{"formula": "Ge(111) with one Cl bonded to every outermost Ge atom", "case": "etch step (*Ge)3GeCl + H(g) → (*Ge)2GeHCl + *Ge• (H• breaking the Ge-Ge back bond), 1.25 nm² cell", "xc": "r2SCAN+rVV10", "remark": "the saddle may be that of another motion", "Ge-H separation at the saddle point (bond formed in the reaction) [Å]": 3.52, "Ge-Ge interatomic distance at the saddle point, a bond the reaction breaks [Å]": 2.43, "lower bound on the imaginary-mode wavenumber of the transition state [cm⁻¹]": 274}
{"formula": "Si(111) with one H bonded to every outermost Si atom", "case": "etch step (*Si)GeBr3 + H(g) → *Si• + GeHBr3(g) (H• breaking the last Ge-Si back bond, from the Ge side), 1.15 nm² cell", "xc": "r2SCAN+rVV10", "remark": "the saddle covers only a later part of the step", "Ge-H separation at the saddle point (bond formed in the reaction) [Å]": 1.53, "interatomic Ge-Si distance in the activated complex (bond cleaved by the reaction) [Å]": 2.87, "lower bound on the imaginary-mode wavenumber of the transition state [cm⁻¹]": 238}